Computed values

formula & system & functional & remark & result \\
\hline
amorphous carbon-doped silicon oxide (SiCOH) with a methyl/Si molar ratio of two thirds (represented by Si$_{27}$C$_{18}$O$_{45}$H$_{54}$) & one NH3 molecule, at the bottleneck of one simulation cell, centered 1.74 Å from the nearest atom of the unperturbed glass, shortest guest–host contact H···H 2.08 Å & r2SCAN+rVV10 & not checked against measurements; the glass is a bond-switching model; a lower path may be missing; the top is approximate, as no saddle converged & permeation barrier (highest point on the lowest-barrier path through the glass, relative to the free gas) 0.10 eV; E$_{TS}$ − E$_{min}$ for diffusion (TS: highest point of the easiest path through the glass, min: lowest-energy site) 0.62 eV; ΔE$_{ZPE}$ for the barrier to permeation 0.07 eV \\
amorphous silicon oxycarbide with 9% C and no H (modelled as Si42C10O64) & one CH4 molecule & r2SCAN+rVV10 & not checked against measurements; the glass is a bond-switching model & median E$_a$ for permeation (highest transition state on the easiest route through the glass vs. the free gas, n = 5 cells) 1.18 eV; gas permeation activation barrier with zero-point vibrational energy (free gas to the highest point on the easiest path through the amorphous matrix, median for 5 cells) 1.32 eV; median diffusion barrier over 5 cells (highest point on the lowest-barrier path through the glass, relative to the lowest-energy site) 1.55 eV; ZPE-corrected E$_a$ for diffusion (energy maximum on the lowest-barrier route through the amorphous solid, relative to the deepest site, median of 5 cells) 1.65 eV \\
B- and P-doped silica glass with B:P:Si = 3:2:14 (simulated as Si$_{28}$B$_6$P$_4$O$_{75}$) & one HF molecule, bottleneck of one cell, ring = 6 Si + 1 B + 7 O, d(bottleneck center–nearest atom) = 1.99 Å in the unperturbed host, guest–host d$_{min}$ = 1.60 Å for H···O & r2SCAN+rVV10 & not checked against measurements; the glass is a bond-switching model; for the intact gas, which may also react with the glass & permeation barrier (highest point on the lowest-barrier path through the glass, relative to the free gas) 0.23 eV; E$_{TS}$ − E$_{min}$ for diffusion (TS: highest point of the easiest path through the glass, min: lowest-energy site) 0.79 eV; ΔE$_{ZPE}$ for the barrier to permeation 0.08 eV \\
a-SiCN:H with 21 at.% H (modeled as Si$_{46}$N$_{32}$C$_{26}$H$_{28}$) & one Kr atom, at the diffusion bottleneck of one supercell, ring containing 8 Si, 4 C and 4 N, centred 1.57 Å from the nearest atom of the undistorted network, closest approach Kr···H 2.20 Å & r2SCAN+rVV10 & not checked against measurements; the glass is a bond-switching model & permeation barrier (highest point on the lowest-barrier path through the glass, relative to the free gas) 2.68 eV; E$_{TS}$ − E$_{min}$ for diffusion (TS: highest point of the easiest path through the glass, min: lowest-energy site) 3.02 eV; ΔE$_{ZPE}$ for the barrier to permeation 0.02 eV \\
sp²-bonded amorphous phase of BN & one Kr atom & r2SCAN on r2SCAN+rVV10 geometries & not checked against measurements; the glass is a bond-switching model & median E$_a$ for permeation (highest transition state on the easiest route through the glass vs. the free gas, n = 5 cells) 5.07 eV; median diffusion barrier over 5 cells (highest point on the lowest-barrier path through the glass, relative to the lowest-energy site) 4.99 eV \\
amorphous Nb$_2$O$_5$ network & one Ne atom, closest guest–host pair Ne···O at 2.32 Å, in one cell's bottleneck, bounded by a ring of 5 Nb plus 5 O and centred 2.02 Å from the nearest atom of the glass without the guest & PBE0-D3(BJ) on r2SCAN+rVV10 geometries & not checked against measurements; a learned potential made the glass; the top is approximate, as no saddle converged & permeation barrier (highest point on the lowest-barrier path through the glass, relative to the free gas) 1.21 eV; E$_{TS}$ − E$_{min}$ for diffusion (TS: highest point of the easiest path through the glass, min: lowest-energy site) 1.16 eV \\
a-SiN:H with 20 at.% H (Si$_{44}$N$_{62}$H$_{26}$ model) & one Ar atom, bottleneck of one cell, ring atoms: 6 Si and 6 N, center to nearest atom of unperturbed glass: 1.03 Å, shortest contact: 2.16 Å for Ar–H & rev-vdW-DF2 on r2SCAN+rVV10 geometries & not checked against measurements; the glass is a bond-switching model & permeation barrier (highest point on the lowest-barrier path through the glass, relative to the free gas) 4.07 eV; E$_{TS}$ − E$_{min}$ for diffusion (TS: highest point of the easiest path through the glass, min: lowest-energy site) 4.38 eV \\
amorphous Ga$_2$O$_3$ network & one H2 molecule, closest guest–host pair H···O at 1.95 Å, in one cell's bottleneck, bounded by a ring of 5 Ga plus 5 O and centred 1.58 Å from the nearest atom of the glass without the guest & r2SCAN+rVV10 & not checked against measurements; a learned potential made the glass; bonds of the glass change; for the intact gas, which may also react with the glass & permeation barrier (highest point on the lowest-barrier path through the glass, relative to the free gas) 1.80 eV; E$_{TS}$ − E$_{min}$ for diffusion (TS: highest point of the easiest path through the glass, min: lowest-energy site) 1.92 eV; ΔE$_{ZPE}$ for the barrier to permeation 0.18 eV \\
amorphous Al$_3$O$_3$N network & one He atom, at the bottleneck of one cell, ring of 5 Al, 1 N and 4 O atoms, centered 0.96 Å from the nearest atom of the unperturbed glass, shortest He–Al distance 2.10 Å & rev-vdW-DF2 on r2SCAN+rVV10 geometries & not checked against measurements; a learned potential made the glass; bonds of the glass change & permeation barrier (highest point on the lowest-barrier path through the glass, relative to the free gas) 1.46 eV; E$_{TS}$ − E$_{min}$ for diffusion (TS: highest point of the easiest path through the glass, min: lowest-energy site) 0.95 eV \\
amorphous Si$_4$O$_5$N$_2$ network & one HF molecule, bottleneck of one cell, ring = 8 Si + 3 N + 5 O, d(bottleneck center–nearest atom) = 1.91 Å in the unperturbed host, guest–host d$_{min}$ = 1.80 Å for H···O & PBE0-D3(BJ) on r2SCAN+rVV10 geometries & not checked against measurements; a learned potential made the glass; for the intact gas, which may also react with the glass & permeation barrier (highest point on the lowest-barrier path through the glass, relative to the free gas) 0.71 eV; E$_{TS}$ − E$_{min}$ for diffusion (TS: highest point of the easiest path through the glass, min: lowest-energy site) 1.13 eV \\
amorphous organosilicate dielectric (SiCOH) with a CH$_2$ bridge fraction of 0.25 (model composition Si$_{32}$C$_{16}$O$_{48}$H$_{32}$) & one HCl molecule, bottleneck of one cell, ring = 9 Si + 3 C + 6 O, d(bottleneck center–nearest atom) = 2.11 Å in the unperturbed host, guest–host d$_{min}$ = 1.87 Å for H···O & r2SCAN on r2SCAN+rVV10 geometries & not checked against measurements; the glass is a bond-switching model; the top is approximate, as no saddle converged & permeation barrier (highest point on the lowest-barrier path through the glass, relative to the free gas) 0.91 eV; E$_{TS}$ − E$_{min}$ for diffusion (TS: highest point of the easiest path through the glass, min: lowest-energy site) 1.13 eV \\
H$_{12}$Si$_{108}$ model of a-Si:H with 10% H & one HCl molecule, one simulation cell's bottleneck, ring of 16 Si atoms, centered 1.29 Å from the closest atom of the pristine glass, closest contact H···H = 1.34 Å & r2SCAN on r2SCAN+rVV10 geometries & not checked against measurements; a learned potential made the glass; for the intact gas, which may also react with the glass & permeation barrier (highest point on the lowest-barrier path through the glass, relative to the free gas) 2.16 eV; E$_{TS}$ − E$_{min}$ for diffusion (TS: highest point of the easiest path through the glass, min: lowest-energy site) 1.84 eV \\
Si$_{40}$O$_{70}$ model of amorphous SiOₓ with x = 1.75 & one H2 molecule, closest guest–host pair H···O at 2.19 Å, in one cell's bottleneck, bounded by a ring of 7 Si plus 5 O and centred 1.91 Å from the nearest atom of the glass without the guest & PBE0-D3(BJ) on r2SCAN+rVV10 geometries & not checked against measurements; the glass is a bond-switching model & permeation barrier (highest point on the lowest-barrier path through the glass, relative to the free gas) 0.54 eV; E$_{TS}$ − E$_{min}$ for diffusion (TS: highest point of the easiest path through the glass, min: lowest-energy site) 0.70 eV \\
amorphous HfSiO$_4$ network & one triplet O2 molecule, one simulation cell's bottleneck, Hf3Si4O7 ring, centered 1.88 Å from the closest atom of the pristine glass, closest contact O···O = 2.37 Å & PBE0-D3(BJ) on r2SCAN+rVV10 geometries & not checked against measurements; a learned potential made the glass; bonds of the glass change; the search can miss sites where the gas takes an electron or reacts; the energy may include a settling of the glass & permeation barrier (highest point on the lowest-barrier path through the glass, relative to the free gas) 1.62 eV; E$_{TS}$ − E$_{min}$ for diffusion (TS: highest point of the easiest path through the glass, min: lowest-energy site) 1.63 eV \\
amorphous organosilicate dielectric (SiCOH) averaging 0.33 methyl groups per silicon atom (simulated as Si$_{30}$C$_{10}$O$_{55}$H$_{30}$) & one HCl molecule, at the bottleneck of one simulation cell, centered 1.31 Å from the nearest atom of the unperturbed glass, shortest guest–host contact H···H 2.37 Å & PBE0-D3(BJ) on r2SCAN+rVV10 geometries & not checked against measurements; the glass is a bond-switching model; what the saddle joins is unconfirmed; a lower path may be missing; the top is approximate, as no saddle converged & permeation barrier (highest point on the lowest-barrier path through the glass, relative to the free gas) 0.57 eV; E$_{TS}$ − E$_{min}$ for diffusion (TS: highest point of the easiest path through the glass, min: lowest-energy site) 1.03 eV \\
normal-density SiO$_2$ continuous random network generated by bond switching & one CH4 molecule & PBE0-D3(BJ) on r2SCAN+rVV10 geometries & not checked against measurements; the glass is a bond-switching model & median E$_a$ for permeation (highest transition state on the easiest route through the glass vs. the free gas, n = 5 cells) 1.33 eV; median diffusion barrier over 5 cells (highest point on the lowest-barrier path through the glass, relative to the lowest-energy site) 1.63 eV \\
non-crystalline SiBCN with 8 atom % H (represented by Si$_{28}$B$_{24}$N$_{54}$C$_8$H$_{10}$) & one Ar atom & r2SCAN on r2SCAN+rVV10 geometries & not checked against measurements; the glass is a bond-switching model & median E$_a$ for permeation (highest transition state on the easiest route through the glass vs. the free gas, n = 5 cells) 1.76 eV \\
Si$_{32}$P$_4$O$_{74}$ supercell representing PSG with Si/P = 8 & one HF molecule, bottleneck of one cell, ring = 8 Si + 1 P + 9 O, d(bottleneck center–nearest atom) = 2.24 Å in the unperturbed host, guest–host d$_{min}$ = 1.51 Å for H···O & r2SCAN on r2SCAN+rVV10 geometries & not checked against measurements; the glass is a bond-switching model & permeation barrier (highest point on the lowest-barrier path through the glass, relative to the free gas) 0.16 eV; E$_{TS}$ − E$_{min}$ for diffusion (TS: highest point of the easiest path through the glass, min: lowest-energy site) 0.81 eV \\
OH-containing amorphous SiO$_2$ (OH/Si molar ratio 1/6, cell composition Si$_{36}$O$_{75}$H$_6$) & one HF molecule, closest guest–host pair H···O at 1.59 Å, in one cell's bottleneck, bounded by a ring of 13 Si plus 13 O and centred 2.08 Å from the nearest atom of the glass without the guest & PBE0-D3(BJ) on r2SCAN+rVV10 geometries & not checked against measurements; the glass is a bond-switching model & permeation barrier (highest point on the lowest-barrier path through the glass, relative to the free gas) 0.09 eV; E$_{TS}$ − E$_{min}$ for diffusion (TS: highest point of the easiest path through the glass, min: lowest-energy site) 0.64 eV \\
hydrogenated amorphous carbon (a-C:H, 36 at.% H, C$_{96}$H$_{54}$ cell) & one CO molecule, site: one cell's bottleneck, ring: 17 C, center to nearest atom of undisturbed glass: 1.63 Å, shortest contact: O–H 2.03 Å & PBE0-D3(BJ) on r2SCAN+rVV10 geometries & not checked against measurements; the glass is a bond-switching model; for the intact gas, which may also react with the glass & permeation barrier (highest point on the lowest-barrier path through the glass, relative to the free gas) 1.72 eV; E$_{TS}$ − E$_{min}$ for diffusion (TS: highest point of the easiest path through the glass, min: lowest-energy site) 1.88 eV \\
amorphous TiO$_2$ network & one H2O molecule, at one supercell's bottleneck, with a closest H–O contact of 1.59 Å and its centre 2.04 Å from the nearest atom of the empty host & PBE0-D3(BJ) on r2SCAN+rVV10 geometries & not checked against measurements; a learned potential made the glass; for the intact gas, which may also react with the glass; the gas only turns or shifts at the saddle; a lower path may be missing & permeation barrier (highest point on the lowest-barrier path through the glass, relative to the free gas) 1.59 eV; E$_{TS}$ − E$_{min}$ for diffusion (TS: highest point of the easiest path through the glass, min: lowest-energy site) 2.11 eV \\
amorphous Si$_3$N$_4$ network & one Ar atom, bottleneck of one cell, ring atoms: 5 Si and 5 N, center to nearest atom of unperturbed glass: 2.03 Å, shortest contact: 2.40 Å for Ar–Si & PBE0-D3(BJ) on r2SCAN+rVV10 geometries & not checked against measurements; a learned potential made the glass; bonds of the glass change & permeation barrier (highest point on the lowest-barrier path through the glass, relative to the free gas) 6.53 eV; E$_{TS}$ − E$_{min}$ for diffusion (TS: highest point of the easiest path through the glass, min: lowest-energy site) 5.66 eV \\
amorphous SiOₓ with x = 1.5 (modelled as Si44O66) & one H2 molecule, at one cell's bottleneck, in a ring of 10 Si and 9 O atoms, centred 2.51 Å from the nearest atom of the undisturbed glass, closest contact H to O 2.22 Å & r2SCAN+rVV10 & not checked against measurements; the glass is a bond-switching model & permeation barrier (highest point on the lowest-barrier path through the glass, relative to the free gas) 0.03 eV; E$_{TS}$ − E$_{min}$ for diffusion (TS: highest point of the easiest path through the glass, min: lowest-energy site) 0.17 eV; ΔE$_{ZPE}$ for the barrier to permeation 0.07 eV \\
methylated silica glass (SiCOH) with equal numbers of methyl groups and Si atoms (simulation cell Si$_{22}$C$_{22}$O$_{33}$H$_{66}$) & one CO2 molecule, at one supercell's bottleneck, with a closest O–H contact of 2.40 Å and its centre 2.23 Å from the nearest atom of the empty host & r2SCAN+rVV10 & not checked against measurements; the glass is a bond-switching model; one of the path's saddles is unconfirmed, so the barrier may be too low & permeation barrier (highest point on the lowest-barrier path through the glass, relative to the free gas) -0.08 eV; E$_{TS}$ − E$_{min}$ for diffusion (TS: highest point of the easiest path through the glass, min: lowest-energy site) 0.33 eV; ΔE$_{ZPE}$ for the barrier to permeation 0.02 eV \\
fluorosilicate glass (SiOF) with 7% F (modelled as Si36F8O68) & one H2 molecule, at one cell's bottleneck, in a ring of 11 Si and 11 O atoms, centred 2.19 Å from the nearest atom of the undisturbed glass, closest contact H to O 2.29 Å & PBE0-D3(BJ) on r2SCAN+rVV10 geometries & not checked against measurements; the glass is a bond-switching model & permeation barrier (highest point on the lowest-barrier path through the glass, relative to the free gas) 0.19 eV; E$_{TS}$ − E$_{min}$ for diffusion (TS: highest point of the easiest path through the glass, min: lowest-energy site) 0.33 eV \\
non-crystalline SiOCN with 11 atom % H (represented by Si$_{40}$O$_{40}$N$_{18}$C$_{10}$H$_{14}$) & one He atom, at the diffusion bottleneck of one supercell, ring containing 9 Si, 1 C, 3 N and 5 O, centred 2.14 Å from the nearest atom of the undistorted network, closest approach He···H 2.19 Å & r2SCAN+rVV10 & not checked against measurements; the glass is a bond-switching model & permeation barrier (highest point on the lowest-barrier path through the glass, relative to the free gas) 0.29 eV; E$_{TS}$ − E$_{min}$ for diffusion (TS: highest point of the easiest path through the glass, min: lowest-energy site) 0.33 eV; ΔE$_{ZPE}$ for the barrier to permeation 0.04 eV \\
a-SiC:H with 42 at.% H (modeled as Si$_{40}$C$_{44}$H$_{60}$) & one H2 molecule, at the bottleneck of one simulation cell, centered 1.23 Å from the nearest atom of the unperturbed glass, shortest guest–host contact H···H 1.76 Å & rev-vdW-DF2 on r2SCAN+rVV10 geometries & not checked against measurements; the glass is a bond-switching model & permeation barrier (highest point on the lowest-barrier path through the glass, relative to the free gas) 0.39 eV; E$_{TS}$ − E$_{min}$ for diffusion (TS: highest point of the easiest path through the glass, min: lowest-energy site) 0.51 eV \\